Computed values

amorphous In-Ga-Zn oxide (In:Ga:Zn = 2:1:2), H atom (of a hydroxyl; nearest O at 0.981 and 1.97 Å; its O has Zn at 1.96 Å (which has 4 O), Zn at 2.01 Å (4 O), In at 2.28 Å (6 O)) at interstitial H (charge +1; as a hydroxyl; nearest metals Zn at 2.5 Å, Zn at 2.5 Å, Ga at 2.5 Å, In at 2.7 Å and In at 3.2 Å) | DFT-r2SCAN (remark: such values missed their lab check, which had only other elements; a learned potential made the glass) | quadrupole coupling C_Q of ²H 0.245 MHz | field-gradient asymmetry η 0.02
amorphous In-Ga oxide (In:Ga = 1:1), H atom (of a hydroxyl; nearest O at 0.978 and 1.93 Å; its O has Ga at 2.12 Å (which has 4 O), In at 2.15 Å (6 O), In at 2.24 Å (6 O)) at an O vacancy holding two H (charge +2; as one H on metal and a hydroxyl; the missing O was bonded to 2 In and 2 Ga; nearest metals Ga at 2.0 Å, In at 2.3 Å, Ga at 2.3 Å, In at 3.0 Å and In at 3.3 Å) | LAK on r2SCAN geometries (remark: such values missed their lab check, which had only other elements; a learned potential made the glass) | quadrupole coupling C_Q of ²H 0.253 MHz | field-gradient asymmetry η 0.01
a-In-Ga-O (cation ratio In:Ga = 2:1), H atom (neighbours Ga at 1.86 Å (which has 4 O), In at 1.89 Å (6 O); nearest O at 2.55 and 2.62 Å) at an O vacancy holding one H (charge -1; as H on metal; the missing O was bonded to 2 In and 1 Ga; nearest metals Ga at 1.9 Å, In at 2.1 Å, In at 2.3 Å, In at 3.2 Å and Ga at 3.3 Å) | LAK on r2SCAN geometries (remark: such values missed their lab check, which had only other elements; a learned potential made the glass; metals trap two of the electrons, and in HSE06 such forms are almost never as stable as charge +1) | quadrupole coupling C_Q of ²H 0.060 MHz | field-gradient asymmetry η 0.22
a-Ga-Zn-O (cation ratio Ga:Zn = 1:5), H atom (of a hydroxyl; nearest O at 0.977 and 1.91 Å; its O has Zn at 1.98 Å (which has 4 O), Zn at 2.07 Å (5 O), Zn at 2.40 Å (5 O)) at interstitial H (charge +1; as a hydroxyl; nearest metals Zn at 2.4 Å, Zn at 2.5 Å, Zn at 2.6 Å, Zn at 2.8 Å and Zn at 2.8 Å) | LAK on r2SCAN geometries (remark: such values missed their lab check, which had only other elements; a learned potential made the glass) | quadrupole coupling C_Q of ²H 0.257 MHz | field-gradient asymmetry η 0.03
a-In-Zn-O (cation ratio In:Zn = 1:5), H atom (of a hydroxyl; nearest O at 0.969 and 2.07 Å; its O has Zn at 1.97 Å (which has 5 O), Zn at 2.05 Å (5 O), Zn at 2.09 Å (5 O)) at interstitial H (charge +1; as a hydroxyl; nearest metals Zn at 2.4 Å, Zn at 2.5 Å, Zn at 2.5 Å, Zn at 2.6 Å and Zn at 2.6 Å) | DFT-r2SCAN (remark: such values missed their lab check, which had only other elements; a learned potential made the glass; includes a lasting rearrangement of the glass) | quadrupole coupling C_Q of ²H 0.281 MHz | field-gradient asymmetry η 0.03
amorphous In-Ga-Zn-O (In:Ga:Zn = 5:1:6), H atom (neighbours Zn at 1.66 Å (which has 3 O), In at 1.86 Å (5 O), Zn at 2.08 Å (3 O); nearest O at 2.43 and 2.50 Å) at an O vacancy holding two H (charge 0; as two H on metals; the missing O was bonded to 4 Zn; nearest metals Zn at 1.9 Å, Zn at 1.9 Å, Zn at 1.9 Å, Zn at 2.2 Å and Ga at 3.5 Å) | DFT-r2SCAN (remark: such values missed their lab check, which had only other elements; a learned potential made the glass) | quadrupole coupling C_Q of ²H 0.073 MHz | field-gradient asymmetry η 0.24
amorphous Ga-Zn oxide (Ga:Zn = 1:1), H atom (of a hydroxyl; nearest O at 1.003 and 1.73 Å; its O has Ga at 1.88 Å (which has 4 O), Ga at 1.90 Å (4 O)) at interstitial H (charge +1; as a hydroxyl; nearest metals Ga at 2.4 Å, Ga at 2.5 Å, Zn at 2.8 Å, Zn at 2.8 Å and Ga at 3.0 Å) | LAK on r2SCAN geometries (remark: such values missed their lab check, which had only other elements; a learned potential made the glass) | quadrupole coupling C_Q of ²H 0.187 MHz | field-gradient asymmetry η 0.14
amorphous In-Ga-Zn-O (In:Ga:Zn = 2:1:1), H atom (neighbours In at 1.83 Å (which has 5 O), In at 1.91 Å (5 O); nearest O at 2.45 and 2.56 Å) at interstitial H (charge -1; as H on metal; nearest metals In at 1.8 Å, In at 1.9 Å, Zn at 2.7 Å, Zn at 3.0 Å and In at 3.2 Å) | DFT-r2SCAN (remark: such values missed their lab check, which had only other elements; a learned potential made the glass; usually not the lowest form at this charge) | quadrupole coupling C_Q of ²H 0.056 MHz | field-gradient asymmetry η 0.40
a-In-Ga-O (cation ratio In:Ga = 1:2), H atom (neighbours Ga at 1.54 Å (which has 3 O), Ga at 2.11 Å (5 O); nearest O at 2.37 and 2.42 Å) at an O vacancy with one H 4.3 Å away (charge +1; as H on metal; the missing O was bonded to 1 In and 2 Ga; the metals nearest to the vacant site are Ga at 1.9 Å, In at 2.0 Å, Ga at 2.3 Å, In at 2.9 Å and Ga at 3.5 Å) | HSE06 on r2SCAN geometries (remark: such values missed their lab check, which had only other elements; a learned potential made the glass) | quadrupole coupling C_Q of ²H 0.087 MHz | field-gradient asymmetry η 0.23
amorphous In-Ga-Zn-O (In:Ga:Zn = 3:2:1), H atom (neighbours In at 1.93 Å (which has 5 O), In at 2.22 Å (5 O), In at 2.23 Å (5 O); nearest O at 2.61 and 2.66 Å) at an O vacancy holding one H (charge +1; as H on metal; the missing O was bonded to 3 In and 1 Ga; nearest metals In at 2.1 Å, In at 2.3 Å, In at 2.3 Å, Ga at 2.4 Å and Ga at 3.7 Å) | HSE06 on r2SCAN geometries (remark: such values missed their lab check, which had only other elements; a learned potential made the glass) | quadrupole coupling C_Q of ²H 0.021 MHz | field-gradient asymmetry η 0.48
amorphous In-Ga-Zn-O (In:Ga:Zn = 1:3:6), H atom (neighbours Ga at 1.58 Å (which has 3 O), Zn at 2.02 Å (3 O), Zn at 2.15 Å (4 O); nearest O at 2.37 and 2.72 Å) at an O vacancy holding one H (charge -1; as H on metal; the missing O was bonded to 1 Ga and 3 Zn; nearest metals Ga at 1.8 Å, Zn at 2.0 Å, Zn at 2.0 Å, Zn at 2.6 Å and In at 3.3 Å) | LAK on r2SCAN geometries (remark: such values missed their lab check, which had only other elements; a learned potential made the glass; it may ionize in a larger cell; metals trap two of the electrons, and in HSE06 such forms are almost never as stable as charge +1) | quadrupole coupling C_Q of ²H 0.076 MHz | field-gradient asymmetry η 0.27
a-Ga-Zn-O (cation ratio Ga:Zn = 2:1), H atom (of a hydroxyl; nearest O at 1.008 and 1.60 Å; its O has Ga at 1.84 Å (which has 4 O), Ga at 1.93 Å (5 O)) at interstitial H (charge +1; as a hydroxyl; nearest metals Ga at 2.3 Å, Ga at 2.5 Å, Ga at 2.5 Å, Ga at 2.7 Å and Zn at 2.8 Å) | HSE06 on r2SCAN geometries (remark: such values missed their lab check, which had only other elements; a learned potential made the glass; includes a lasting rearrangement of the glass) | quadrupole coupling C_Q of ²H 0.167 MHz | field-gradient asymmetry η 0.16
amorphous In-Ga-Zn-O (In:Ga:Zn = 3:1:2), H atom (of a hydroxyl; nearest O at 1.005 and 1.62 Å; its O has In at 2.08 Å (which has 6 O), In at 2.13 Å (6 O), Zn at 2.15 Å (5 O)) at interstitial H (charge +1; as a hydroxyl; nearest metals In at 2.5 Å, Ga at 2.5 Å, In at 2.6 Å, In at 2.7 Å and Zn at 2.8 Å) | LAK on r2SCAN geometries (remark: such values missed their lab check, which had only other elements; a learned potential made the glass) | quadrupole coupling C_Q of ²H 0.177 MHz | field-gradient asymmetry η 0.03
amorphous In-Ga-Zn-O (In:Ga:Zn = 5:1:3), H atom (neighbours Zn at 1.70 Å (which has 3 O), In at 1.89 Å (5 O); nearest O at 2.48 and 2.53 Å) at interstitial H (charge -1; as H on metal; nearest metals Zn at 1.7 Å, In at 1.9 Å, Zn at 2.5 Å, Ga at 2.9 Å and In at 3.2 Å) | LAK on r2SCAN geometries (remark: such values missed their lab check, which had only other elements; a learned potential made the glass; usually not the lowest form at this charge) | quadrupole coupling C_Q of ²H 0.043 MHz | field-gradient asymmetry η 0.58
amorphous InGaZnO4 generated with a cooling rate of 3 K/ps, H atom (neighbours Ga at 1.80 Å (which has 4 O), In at 1.94 Å (4 O); nearest O at 2.44 and 2.56 Å) at interstitial H (charge -1; as H on metal; nearest metals Ga at 1.8 Å, In at 1.9 Å, Ga at 2.6 Å, In at 2.8 Å and Zn at 3.5 Å) | LAK on r2SCAN geometries (remark: such values missed their lab check, which had only other elements; a learned potential made the glass; usually not the lowest form at this charge; includes a lasting rearrangement of the glass) | quadrupole coupling C_Q of ²H -0.033 MHz | field-gradient asymmetry η 0.78
amorphous form of Ga2O3, H atom (neighbours Ga at 1.60 Å (which has 3 O); nearest O at 2.56 and 2.64 Å) at an O vacancy holding two H (charge +2; as one H on metal and a hydroxyl; the missing O was bonded to 3 Ga; nearest metals Ga at 1.9 Å, Ga at 2.3 Å, Ga at 2.5 Å, Ga at 2.7 Å and Ga at 2.9 Å) | LAK on r2SCAN geometries (remark: such values missed their lab check, which had only other elements; a learned potential made the glass) | quadrupole coupling C_Q of ²H 0.067 MHz | field-gradient asymmetry η 0.05